* Ti2RuB2 [P4/mbm, tetragonal], (100) face, 8.7 Å slab: r²SCAN calculated band gap Eg 0.00 eV
* AgInTe2 [I-42d, tetragonal], Ta(Ag), 12.5% Ta substitution: r²SCAN total spin moment per cell 2.05 μB, largest on-site spin moment 1.032 μB
* CaIn3 [P6_3/mmc, hexagonal], V(Ca)^{0}, 24-atom supercell, Ca-rich conditions: HSE06 (remark: doubtful: it includes the strain energy of another functional's geometry) E_f 1.75 eV
* VNbW2O10 [P4mm, tetragonal], Vac(O)^{0} (next to 1 V and 1 W), 28-atom cell, chemical potentials of the pure elements: HSE06 (remark: doubtful: it includes the strain energy of another functional's geometry) E_f 3.05 eV